Simulation summary

* bare W(110), reaction HfCp(NMe2)3 → C11H22HfN3* + H* (by C-H scission; HfCp(NMe2)3 = (cyclopentadienyl)tris(dimethylamido)hafnium) at a full inhibitor layer of butanethiol (bound by BuSH → C4H9S* + ½ H2; 6.1 per nm²), less one molecule per cell,, 1.48 nm² cell: rev-vdW-DF2//r2SCAN+rVV10 (remark: not checked against measurements; from a constrained structure, not a true saddle; the reference layer relaxed to a lower form) apparent barrier (transition state vs. separated reactants) 4.88 eV, energy barrier with respect to the adsorbed state 5.43 eV, inhibitor-induced shift in transition-state energy (inhibited minus uninhibited surface, each at its best site) 7.55 eV
* amorphous Ta2O5 with 4.7 OH per nm², carrying the product of O-H* + Ru(EtCp)(NC4H4) → O-Ru(EtCp)* + pyrrole, reaction Ru(EtCp)* + H2 → RuH* + EtCpH, 1.27 nm² cell: HSE06-D3(BJ)//r2SCAN+rVV10 (remark: not checked against measurements; one patch of a glass that a learned potential made; the slab has a lower form) energy change of reaction from isolated reactants to adsorbed products 0.10 eV, ΔE, separated reactants → separated products 2.34 eV, E_des of the gaseous product 2.24 eV
* clean TiN (100) facet, reaction [C8H17S]* + MoO2Cl2 → Cl* + [C8H17S]MoO2Cl at a full inhibitor layer of 1-octanethiol (bound by OctSH → C8H17S* + ½ H2; 5.6 per nm²), supercell area of 1.78 nm²: optB88-vdW//r2SCAN+rVV10 (remark: not checked against measurements) ΔE, separated reactants → separated products 1.96 eV
* pristine Mo(110), reaction C4H10N* + H2 → BuNH2 + H* at a full inhibitor layer of butylamine (bound by BuNH2 → C4H10N* + ½ H2; 5.9 per nm²), 1.54 nm² surface unit cell, gas-phase pressure of 10 Pa: transition-state theory on optB88-vdW//r2SCAN+rVV10 (remark: r2SCAN+rVV10 missed its lab check on layers' densities and losses; a barrierless path may exist; a higher saddle may lie on the way; the loss may only thin the layer) log10 of the net rate per site in s⁻¹ at 150 °C, ignoring competing reactions -9.0, log10 of the net rate per site in s⁻¹ at 250 °C, ignoring competing reactions -3.8, log10 of the net rate per site in s⁻¹ at 350 °C, ignoring competing reactions -1.5, log10 of the net rate per site in s⁻¹ at 450 °C, ignoring competing reactions -0.5
* bare Cu(111), reaction [C4H9S]* + Ru(acac)2(CO)2 → acac* + [C4H9S]Ru(acac)(CO)2 (Ru(acac)2(CO)2 = bis(acetylacetonato)dicarbonylruthenium) at a full inhibitor layer of butanethiol (bound by BuSH → C4H9S* + ½ H2; 6.1 per nm²), less one molecule per cell,, 1.48 nm² cell, gas at 10 Pa: transition-state theory on rev-vdW-DF2//r2SCAN+rVV10 (remark: not checked against measurements; a lower path may exist; a surface atom is drawn up, over an unknown barrier; an inhibitor lifts off the surface, over an unknown barrier; from a constrained structure, not a true saddle; the final products' energy is unknown; with estimated vibrations) log10 of the net rate per site in s⁻¹ at 150 °C, ignoring competing reactions -46.9, log10 of the net rate per site in s⁻¹ at 250 °C, ignoring competing reactions -38.3, log10 of the net rate per site in s⁻¹ at 350 °C, ignoring competing reactions -32.5
* amorphous SiO2 surface bearing 4.1 OH groups per nm², reaction O-H* + Ir(MeCp)(chd) → O-Ir(MeCp)(chd·H)* (Ir(MeCp)(chd) = (1,3-cyclohexadiene)(methylcyclopentadienyl)iridium), supercell area of 1.45 nm²: r2SCAN+rVV10 (remark: this method missed its lab check on barriers; one patch of a glass that a learned potential made; the saddle may be that of another motion; the slab has a lower form) energy barrier with respect to the adsorbed state 0.93 eV, apparent barrier (transition state vs. separated reactants) -0.20 eV
* disordered RuO2 layer on Ru(0001), with 3.8 OH per nm² (a model of ruthenium's native oxide), reaction C5H7O2* + H* → Hacac at a full inhibitor layer of acetylacetone (enol) (bound by Hacac + OH* → C5H7O2* + H2O; 2.5 per nm²), supercell area of 1.57 nm²: r2SCAN+rVV10 (remark: a structure isn't fully relaxed; its electronic state is in doubt; one patch of a glass that a learned potential made; other bonds change too) Bader net atomic charge of the reacting H at the saddle point 0.65 e
* bare Ru(0001), H2O adsorbed on a full inhibitor layer of CF3COOH (bound by CF3COOH → C2O2F3* + ½ H2; 6.3 per nm²), 1.57 nm² cell: transition-state theory on optB88-vdW//r2SCAN+rVV10 (remark: r2SCAN+rVV10 missed its lab check on layers' densities and losses) Arrhenius Ea for molecular desorption at 250 °C 0.97 eV, log10 of the first-order rate constant for molecular desorption in s⁻¹ at 150 °C 5.6, log10 of the first-order rate constant for molecular desorption in s⁻¹ at 250 °C 7.8, log10 of the first-order rate constant for molecular desorption in s⁻¹ at 350 °C 9.3, log10 of the first-order rate constant for molecular desorption in s⁻¹ at 450 °C 10.4